Computed values

* GaPSeS3 (space group P1), S on Se's site, in the growth that favours it most: r2SCAN with HSE06 band edges formation energy in the +1 charge state with the Fermi level at the valence band maximum -0.06 eV, formation energy in the 0 charge state with the Fermi level at the valence band maximum -0.01 eV, formation energy in the -1 charge state with the Fermi level at the valence band maximum 3.30 eV, formation energy in the -2 charge state with the Fermi level at the valence band maximum 6.29 eV